{"compound": "Rb2LiRhBr6 (10-10) surface", "space_group": "P-3m1", "system": "6.3 Å thick layer", "method": "PBEsol", "surface energy γ [J m⁻²]": 0.10}
{"compound": "PtAg5 (10-10) surface", "space_group": "P-62m", "system": "17.0 Å thick layer", "method": "BEEF-vdW", "remark": "doubtful: it includes the strain energy of another functional's geometry", "surface energy γ [J m⁻²]": 0.87}
{"compound": "Zr5NO2 (100) surface", "space_group": "C2/c", "system": "10.1 Å thick layer", "method": "r²SCAN", "surface energy γ [J m⁻²]": 2.30}
{"compound": "barium titanium selenide (BaTiSe3)", "space_group": "P3m1", "system": "(11-20) surface, 6.8 Å thick layer", "method": "MS2", "remark": "doubtful: it includes the strain energy of another functional's geometry", "surface energy γ [J m⁻²]": -0.11}
{"compound": "BeZn2Te3 (100) surface", "space_group": "Imm2", "system": "8.4 Å thick layer", "method": "PBEsol", "surface energy γ [J m⁻²]": 0.37}
{"compound": "LaCo2Ga5 (100) surface", "space_group": "Immm", "system": "7.9 Å thick layer", "method": "BEEF-vdW", "remark": "doubtful: it includes the strain energy of another functional's geometry", "surface energy γ [J m⁻²]": 1.19}
{"compound": "Cs2In2As2O (010) surface", "space_group": "C2/m", "system": "10.8 Å thick layer", "method": "LDA", "surface energy γ [J m⁻²]": 0.59}
{"compound": "Pt2Ag3 (101) surface", "space_group": "I4/mmm", "system": "8.3 Å thick layer", "method": "EAM (force field)", "surface energy γ [J m⁻²]": 1.66}
{"compound": "Ba2CuGe2O7 (100) surface", "space_group": "P-42_1m", "system": "4.2 Å thick layer", "method": "SOGGA", "remark": "doubtful: it includes the strain energy of another functional's geometry", "surface energy γ [J m⁻²]": 0.73}
{"compound": "BaNiCu2", "space_group": "R-3m", "system": "(11-20) surface, 8.3 Å film", "method": "vdW-DF3-opt1", "remark": "doubtful: it includes the strain energy of another functional's geometry", "surface energy γ [J m⁻²]": 1.08}
{"compound": "Nb4NiInC2 (11-20) surface", "space_group": "P-6m2", "system": "6.2 Å thick layer", "method": "PBEsol", "surface energy γ [J m⁻²]": 2.50}
{"compound": "Ir2ZnGa", "space_group": "P4/mmm", "system": "(110) surface, 6.4 Å film", "method": "PBEsol", "surface energy γ [J m⁻²]": 2.05}
{"compound": "MgPd2As (001) surface", "space_group": "Pnma", "system": "11.2 Å thick layer", "method": "PET-MAD-S 1.6 (machine-learned potential)", "surface energy γ [J m⁻²]": 1.02}
{"compound": "Sr2As (100) surface", "space_group": "I4/mmm", "system": "9.5 Å thick layer", "method": "r2SCAN+D4", "surface energy γ [J m⁻²]": 0.44}
{"compound": "LaCo2Zn5 (010) surface", "space_group": "Immm", "system": "10.8 Å thick layer", "method": "r²SCAN", "surface energy γ [J m⁻²]": 1.29}
{"compound": "InAl2As3 (110) surface", "space_group": "Cmc2_1", "system": "12.3 Å thick layer", "method": "SCAN+rVV10", "remark": "doubtful: it includes the strain energy of another functional's geometry", "surface energy γ [J m⁻²]": 0.76}